Simulation summary

Compound	System	Method	Remark	Result
reaction Ru(cymene)(tmm)* → Ru(tmm)* + cymene* on Ru(0001) precovered with 7.5 O per nm²	1.59 nm² cell, cymene: p-cymene, tmm: trimethylenemethane	RPBE//rev-vdW-DF2	the path may rise further; only an estimate, as no saddle converged; the reactant is unbound in this method, so this means little	transition-state energy relative to the adsorbed reactant 2.09 eV
reaction Ir(MeCp)(cod)* → Ir(cod)* + (MeCp)* on Ir(211)	cod: 1,5-cyclooctadiene	RPBE//rev-vdW-DF2	an adsorbate's ring lies on the surface, and has nearly left its metal	transition-state energy relative to the adsorbed reactant 0.30 eV
decomposition of surface-bound HCOOH to surface-bound HCOO and H on Rh(211) with 9.4 coadsorbed CO per nm²	slab cell with a surface area of 1.07 nm²	rev-vdW-DF2	this method missed its lab check on clean surfaces' barriers	transition-state energy relative to the adsorbed reactant 1.13 eV; reverse barrier referenced to the products adsorbed separately 0.90 eV; TS energy vs. gas-phase reactant 0.38 eV; ΔETS relative to the clean surface (gas-phase reference for both) 1.01 eV
bond-breaking step MoO2I* → MoOI* + O* on oxygen-precovered molybdenum (110), 6.2 O nm⁻²	slab cell with a surface area of 1.12 nm²	rev-vdW-DF2	this method missed its lab check on clean surfaces' barriers; the layer rearranges into a higher form than its reference, and a lower one may exist	transition-state energy relative to the adsorbed reactant 0.46 eV